Computed values

Task: estimate the r2SCAN result for the (130) face of orthorhombic Mn2B.
Answer: surface energy 2.6 J/m²

Task: estimate the r2SCAN result for the (100) face of NaH5P2O6 in No. 9 (remark: may be polar).
Answer: surface energy 0.4 J/m²

Task: estimate the r2SCAN+rVV10 result for the (001) face of chalcopyrite ZnGeP2 in No. 122.
Answer: surface energy 1.1 J/m²

Q: What does r2SCAN give for the (110) face of D03 W3Ta?
A: The surface energy is 3.4 J/m².

Q: What does r2SCAN give for the (20-1) face of Sn5Se6 in No. 12?
A: The surface energy is 0.2 J/m².

Task: estimate the r2SCAN result for the (201) face of AgCs5O2Te in No. 123 (remark: may be polar).
Answer: surface energy 0.2 J/m²

Q: What does r2SCAN give for the (11-20) surface of PdRhO2 in R-3m?
A: The surface energy is 1.6 J/m².

Q: What does r2SCAN give for the (110) face of Fe4YGe2 in No. 136?
A: The surface energy is 1.6 J/m².